1. Ag2MgSiSe4 in I-42m: derived from AMSET without the carriers' screening of phonons (r2SCAN's bands fitted to HSE06's, with spin-orbit coupling), and from the phonons' Boltzmann equation (r2SCAN+rVV10) peak figure of merit with electrons at 600 K for the lattice scaled from 300 K 0.54
2. TlCuZrSe$_{3}$ in Cmcm, temperature: 300: derived from AMSET without the carriers' screening of phonons (r2SCAN's bands fitted to HSE06's, with spin-orbit coupling), and from the phonons' Boltzmann equation (r2SCAN+rVV10) peak figure of merit with electrons at 600 K for the lattice scaled from 300 K 0.77
3. SrPb$_{4}$Se$_{5}$ in I4/m, temperature: 300: derived from AMSET without the carriers' screening of phonons (r2SCAN's bands fitted to HSE06's, with spin-orbit coupling), and from the phonons' Boltzmann equation (r2SCAN+rVV10) peak figure of merit with electrons at 600 K for the lattice scaled from 300 K 0.8
4. Li$_{6}$SrBi$_{2}$Te in R3m, temperature: 300: derived from AMSET without the carriers' screening of phonons (r2SCAN's bands fitted to HSE06's, with spin-orbit coupling), and from the phonons' Boltzmann equation (r2SCAN+rVV10) peak figure of merit with electrons at 600 K for the lattice scaled from 300 K 0.83
5. sulvanite-type Cu3VTe4 in P-43m, temperature: 300: derived from AMSET without the carriers' screening of phonons (r2SCAN's bands fitted to HSE06's, with spin-orbit coupling), and from the phonons' Boltzmann equation (r2SCAN) peak figure of merit with electrons at 600 K for the lattice scaled from 300 K 0.71
6. MgHgAs8 in P21, temperature: 300: derived from AMSET without the carriers' screening of phonons (r2SCAN's bands fitted to HSE06's, with spin-orbit coupling), and from the phonons' Boltzmann equation (r2SCAN) peak figure of merit with electrons at 600 K for the lattice scaled from 300 K 1.31
7. CsInSb$_{4}$ in Pnma, temperature: 300: derived from AMSET without the carriers' screening of phonons (r2SCAN's bands fitted to HSE06's, with spin-orbit coupling), and from the phonons' Boltzmann equation (r2SCAN+rVV10) peak figure of merit with electrons at 600 K for the lattice scaled from 300 K 0.86
8. Au$_{2}$SbAsTe$_{2}$ in P2$_{1}$/c, temperature: 300: derived from AMSET without the carriers' screening of phonons (r2SCAN's bands fitted to HSE06's, with spin-orbit coupling), and from the phonons' Boltzmann equation (r2SCAN+rVV10) peak figure of merit with electrons at 600 K for the lattice scaled from 300 K 2.67
9. ordered Ga$_{0.5}$Al$_{0.5}$Te in R3m, temperature: 300: derived from AMSET without the carriers' screening of phonons (r2SCAN's bands fitted to HSE06's, with spin-orbit coupling), and from the phonons' Boltzmann equation (r2SCAN+rVV10) peak figure of merit with electrons at 600 K for the lattice scaled from 300 K 0.22
10. InGaTe$_{5}$ in I-4, temperature: 300: derived from AMSET without the carriers' screening of phonons (r2SCAN's bands fitted to HSE06's, with spin-orbit coupling), and from the phonons' Boltzmann equation (r2SCAN) peak figure of merit with electrons at 600 K for the lattice scaled from 300 K 1.04
11. CuAu2TaTe4 in P-42m, temperature: 300: derived from AMSET without the carriers' screening of phonons (r2SCAN's bands fitted to HSE06's, with spin-orbit coupling), and from the phonons' Boltzmann equation (r2SCAN) peak figure of merit with electrons at 600 K for the lattice scaled from 300 K 0.99
12. Se$_{8}$S in P2/c, temperature: 600, bands: hse06, carriers: electrons, doping: 19: derived from AMSET without the carriers' screening of phonons (r2SCAN's bands fitted to HSE06's, with spin-orbit coupling), and from the phonons' Boltzmann equation (r2SCAN+rVV10) peak figure of merit with electrons at 600 K for the lattice scaled from 300 K 2.10
13. YAgMgTe$_{3}$ in R3m, temperature: 300: derived from AMSET without the carriers' screening of phonons (r2SCAN's bands fitted to HSE06's, with spin-orbit coupling), and from the phonons' Boltzmann equation (r2SCAN) peak figure of merit with electrons at 600 K for the lattice scaled from 300 K 1.07
14. MgCd$_{2}$ZnSb$_{4}$ in P2$_{1}$, temperature: 300: derived from AMSET without the carriers' screening of phonons (r2SCAN's bands fitted to HSE06's, with spin-orbit coupling), and from the phonons' Boltzmann equation (r2SCAN) peak figure of merit with electrons at 600 K for the lattice scaled from 300 K 2.32
15. TlCuHfTe$_{3}$ in Pnma: derived from AMSET without the carriers' screening of phonons (r2SCAN's bands fitted to HSE06's, with spin-orbit coupling), and from the phonons' Boltzmann equation (r2SCAN+rVV10) peak figure of merit with electrons at 600 K for the lattice scaled from 300 K 1.07
16. RuSbAs in P2$_{1}$/c, temperature: 300: derived from AMSET without the carriers' screening of phonons (r2SCAN's bands fitted to HSE06's, with spin-orbit coupling), and from the phonons' Boltzmann equation (r2SCAN+rVV10) peak figure of merit with electrons at 600 K for the lattice scaled from 300 K 0.18
17. NaAlBiSb$_{3}$ in Pnma, temperature: 300: derived from AMSET without the carriers' screening of phonons (r2SCAN's bands fitted to HSE06's, with spin-orbit coupling), and from the phonons' Boltzmann equation (r2SCAN+rVV10) peak figure of merit with electrons at 600 K for the lattice scaled from 300 K 1.36
18. chalcopyrite BeSnAs2 in I-42d, temperature: 300: derived from AMSET without the carriers' screening of phonons (r2SCAN's bands fitted to HSE06's, with spin-orbit coupling), and from the phonons' Boltzmann equation (r2SCAN+rVV10) peak figure of merit with electrons at 600 K for the lattice scaled from 300 K 0.14
19. Ag$_{2}$BeSiTe$_{4}$ in I-4, temperature: 300: derived from AMSET without the carriers' screening of phonons (r2SCAN's bands fitted to HSE06's, with spin-orbit coupling), and from the phonons' Boltzmann equation (r2SCAN) peak figure of merit with electrons at 600 K for the lattice scaled from 300 K 0.72
20. Cd$_{4}$BeSe$_{5}$ in I-4: derived from AMSET without the carriers' screening of phonons (r2SCAN's bands fitted to HSE06's, with spin-orbit coupling), and from the phonons' Boltzmann equation (r2SCAN+rVV10) peak figure of merit with electrons at 600 K for the lattice scaled from 300 K 0.12
21. PbSn2GeTe4 in Cm, temperature: 300: derived from AMSET without the carriers' screening of phonons (r2SCAN's bands fitted to HSE06's, with spin-orbit coupling), and from the phonons' Boltzmann equation (r2SCAN+rVV10) peak figure of merit with electrons at 600 K for the lattice scaled from 300 K 1.54
22. Sr$_{3}$LaBi$_{3}$ in P2$_{1}$3, temperature: 300: derived from AMSET without the carriers' screening of phonons (r2SCAN's bands fitted to HSE06's, with spin-orbit coupling), and from the phonons' Boltzmann equation (r2SCAN+rVV10) peak figure of merit with electrons at 600 K for the lattice scaled from 300 K 0.68
23. KSnSb in R3m, temperature: 300: derived from AMSET without the carriers' screening of phonons (r2SCAN's bands fitted to HSE06's, with spin-orbit coupling), and from the phonons' Boltzmann equation (r2SCAN) peak figure of merit with electrons at 600 K for the lattice scaled from 300 K 1.27
24. Bi$_{4}$CuSnIr$_{7}$Se$_{11}$ in R3, temperature: 600, bands: hse06, carriers: electrons, doping: 19: derived from AMSET without the carriers' screening of phonons (r2SCAN's bands fitted to HSE06's, with spin-orbit coupling), and from the phonons' Boltzmann equation (r2SCAN+rVV10) peak figure of merit with electrons at 600 K for the lattice scaled from 300 K 0.96